r²SCAN ΔSCF on r²SCAN+rVV10 geometries gives a surface Zn atom (bonded to 3 O; 1.5 Å below the adsorbate-free surface's top heavy atom) beside intact adsorbed MoF6 on hydroxylated w-ZnO(0001) with a bridging OH coverage of 5.6 nm⁻² (adsorbed at a surface density of 0.92 × 10¹⁴ per cm²) (remark: its lab check passed, but had no case like this; the slab has an unscreened polarization field; partly dissociated, with a bond stretched by over 18%; the slab's own field lowers the top's lines by roughly 0.2 eV against the substrate's; its calibration, in a metal, may not carry over; a bond of the surface opens) a Zn 2p3/2 binding energy (referenced to the vacuum level of the adsorbate-free surface, calibrated to one measured line) of 1025.13 eV.